Computed values

* CaLa₂Cu₂O₆ (I4/mmm): DFT (r2SCAN) electron density-of-states effective mass 4.0 m0, effective conduction band density of states (300 K) 2e+20 cm⁻³, energy of the next same-spin conduction band above the lowest conduction band 0.00 eV, mh 0.55 m0, hole DOS effective mass 3.1 m0, effective valence band density of states (300 K) 1.4e+20 cm⁻³
* PrNi3In6 (Pmmn): DFT (r2SCAN) first-neighbor distance r(Ni–In) 2.55 angstrom, first-neighbor distance r(Pr–In) 3.31 angstrom
* C₁₆H₁₅ClN₄O₂ (P-1): r2SCAN+rVV10 formation energy relative to the convex hull 222 meV/atom, cohesion energy 5.01 eV/atom, density 1.54 g/cm3
* SrP15 (P-1): r2SCAN+rVV10 occupation n_3p per P atom 3.4, normalized first moment of the occupied P 3p projected density of states about EF -5.27 eV
* Mg2VBr6 (C2/m): r2SCAN+U+rVV10 enthalpy of formation -1.54 eV/atom
* Fe₇O₄(PO₄)₄ (P-1): r2SCAN+U formation energy relative to the convex hull 16 meV/atom, density 3.93 g/cm3
* C₂₀H₁₀F₈O₄ (P-1): r2SCAN+SOC band gap Eg including spin-orbit coupling (r2SCAN) 2.46 eV
* Rb₂Zn₃RuF₁₂ (R-3m): DFT (r2SCAN) electron density-of-states effective mass 19 m0, effective conduction band density of states (300 K) 2.1e+21 cm⁻³, energy of the next same-spin conduction band above the lowest conduction band 0.00 eV, ΔE from CBM to opposite-spin CBM 1.85 eV, hole DOS effective mass 18 m0, effective valence band density of states (300 K) 1.9e+21 cm⁻³
* Ru₂ZrGa (P4/mmm): DFT (r2SCAN) occupation n_4p per Ga atom 2.2, normalized first moment of the occupied Ga 4p projected density of states about EF -3.14 eV
* CsHoMgCl6 (P312): r2SCAN+rVV10 shifted to the HSE06 gap (remark: 4f levels left out) optical absorption edge at 1 μm⁻¹ (direct transitions only) 6.84 eV, calculated blueshift of the absorption onset from the bandgap 0.03 eV, optical absorption edge at 10 μm⁻¹ (direct transitions only) 6.96 eV, α_dir(589 nm) 0.00 per μm, ideal solar conversion efficiency of a 0.5 micron thick PV cell without phonon-assisted absorption 0.0 %
* VRu2Zn (P4/mmm): DFT (r2SCAN) cell volume per atom 13.3 Å³ per atom
* MnRh₂Zn (P4/mmm): DFT (r2SCAN) net spin moment 0.00 μ_B/atom
* Y₃RuZn₂ (Cmmm): DFT (r2SCAN) cell volume per atom 21.6 Å³ per atom
* Co₁₃Ni₂ (P-1): DFT (r2SCAN) μ_Ni 0.74 Bohr magnetons
* Ti₂VSb (P4₂/mmc): DFT (r2SCAN) cell volume per atom 16.9 Å³ per atom
* TiNb₂Se₄S₂ (R3m): r2SCAN+rVV10 normalized first moment of the occupied S 3p projected density of states about EF -3.08 eV
* La3Cu2Sn7 (Cmmm): DFT (r2SCAN) occupation n_5d per La atom 2.3, normalized first moment of the occupied La 5d projected density of states about EF -2.59 eV, occupation n_4f per La atom 0.2, normalized first moment of the occupied La 4f projected density of states about EF -1.46 eV, occupation n_3d per Cu atom 9.7, normalized first moment of the occupied Cu 3d projected density of states about EF -3.86 eV
* CsCoF₃ (C2/m): r2SCAN+U shifted to the HSE06 gap n∞ 1.56, high-frequency dielectric constant ε∞ 2.44, optical constant n at 589 nm 1.57, long-wavelength Δn 0.012, refractive-index anisotropy at 589 nm 0.014, V-number 70
* PbIn2Br4 (C2/m): r2SCAN+rVV10 conduction-band effective mass 0.23 m0
* LaPt₂AlSi (P4/nmm): DFT (r2SCAN) lightness (L*) 74, a* 1, b* (CIELAB color) 9, metric chroma C*ab 9
* HfZrC (C2/m): DFT (r2SCAN) magnitude of CQ(Zr) 4.33 MHz, max. NQR freq. (Zr) 1.28 MHz
* La2Rh3ZnSn4 (P-4m2): DFT (r2SCAN) electric field gradient Vzz at La 5.67 ×10²¹ V/m², ηQ(La) 0.72, magnitude of CQ(La) 28.2 MHz, max. NQR freq. (La) 5.71 MHz, electric field gradient Vzz at Zn -1.53 ×10²¹ V/m², ηQ(Zn) 0.00
* Mg3IrSi3 (C2/m): DFT (r2SCAN) enthalpy of formation -0.36 eV/atom
* RbTlMo₂O₈ (P-3m1): DFT (r2SCAN) electric field gradient Vzz at Rb -4.81 ×10²¹ V/m², ηQ(Rb) 0.00, magnitude of CQ(Rb) 15.5 MHz, max. NQR freq. (Rb) 7.77 MHz, electric field gradient Vzz at Tl -6.41 ×10²¹ V/m², ηQ(Tl) 0.00